formula; space group; functional; result
B19′ CuZr martensite; -; DFT-r2SCAN; "Bader partial charge averaged over Zr sites 1.25 e; Bader partial charge averaged over Cu sites -1.25 e"
Ca2MnPt7P3; I-4m2; DFT-r2SCAN; "Bader partial charge averaged over Ca sites 1.44 e; Bader partial charge averaged over Mn sites 1.12 e; Bader partial charge averaged over Pt sites -0.53 e; Bader partial charge averaged over P sites -0.09 e"
monoclinic Ge4Ta3Zr2; P21/c; DFT-r2SCAN; "Bader partial charge averaged over Zr sites 1.42 e; Bader partial charge averaged over Ta sites 0.80 e; Bader partial charge averaged over Ge sites -1.31 e"
MgAu3Zn2; Cmmm; DFT-r2SCAN; "Bader partial charge averaged over Mg sites 1.64 e; Bader partial charge averaged over Au sites -0.93 e; Bader partial charge averaged over Zn sites 0.58 e"
Rb2MnO3; Cmcm; r²SCAN+U; "Bader partial charge averaged over Rb sites 0.84 e; Bader partial charge averaged over Mn sites 1.89 e; Bader partial charge averaged over O sites -1.19 e"
K2AgAsO4; I-4; DFT-r2SCAN; "Bader partial charge averaged over K sites 0.86 e; Bader partial charge averaged over Ag sites 0.62 e; Bader partial charge averaged over As sites 2.75 e; Bader partial charge averaged over O sites -1.27 e"
tetragonal Al4Au3Ca2Zn; P-4m2; DFT-r2SCAN; "Bader partial charge averaged over Ca sites 1.43 e; Bader partial charge averaged over Au sites -2.68 e; Bader partial charge averaged over Zn sites -0.70 e; Bader partial charge averaged over Al sites 1.47 e"
tetragonal FeRh2Si; I4/mmm; DFT-r2SCAN; "Bader partial charge averaged over Rh sites -0.65 e; Bader partial charge averaged over Fe sites 0.77 e; Bader partial charge averaged over Si sites 0.53 e"
La8CoAg2; C2/m; DFT-r2SCAN; "Bader partial charge averaged over La sites 0.58 e; Bader partial charge averaged over Co sites -1.55 e; Bader partial charge averaged over Ag sites -1.54 e"
La3Cu2Ge3; Cmcm; DFT-r2SCAN; "Bader partial charge averaged over La sites 1.44 e; Bader partial charge averaged over Cu sites -0.48 e; Bader partial charge averaged over Ge sites -1.13 e"
tetragonal AgGa7La2; P-4m2; DFT-r2SCAN; "Bader partial charge averaged over La sites 1.48 e; Bader partial charge averaged over Ag sites -0.60 e; Bader partial charge averaged over Ga sites -0.34 e"
rhombohedral AuLaS; R-3m; r²SCAN+rVV10; "Bader partial charge averaged over La sites 1.87 e; Bader partial charge averaged over Au sites -0.66 e; Bader partial charge averaged over S sites -1.21 e"